TlPbI3 (#140)
functional: LDA
lowest optical phonon at the zone centre (negative if imaginary): -37.65 cm⁻¹

Ta2W2Co (#139)
functional: EAM (force field)
remark: not the ground state
lowest optical phonon at the zone centre (negative if imaginary): 92.69 cm⁻¹

MnAl (#221), ε_biax = +1% in the (111) plane
functional: LDA
lowest optical phonon at the zone centre (negative if imaginary): 337.9 cm⁻¹

BaCaOTe (#186)
functional: SevenNet-0 (machine-learned potential)
lowest optical phonon at the zone centre (negative if imaginary): 40.39 cm⁻¹

SrSbAsO6 (#149)
functional: PBEsol
lowest optical phonon at the zone centre (negative if imaginary): 125.1 cm⁻¹
mean electronic relative permittivity: 3.555
mean lattice thermal conductivity at 300 K: 8.228 W/(m K)
lattice thermal conductivity across the c axis at 300 K: 10.03 W/(m K)
lattice thermal conductivity along the c axis at 300 K: 4.623 W/(m K)
mean lattice thermal conductivity at 300 K with a single isotope of each element: 8.263 W/(m K)

β-HfMo2O8, ε_biax = +2% in the (001) plane
functional: PBEsol
lowest optical phonon at the zone centre (negative if imaginary): 66.66 cm⁻¹

Al4N3P (#8)
functional: LDA
lowest optical phonon at the zone centre (negative if imaginary): 142.8 cm⁻¹

CGeSi4 (#156)
functional: PBEsol
lowest optical phonon at the zone centre (negative if imaginary): 64.14 cm⁻¹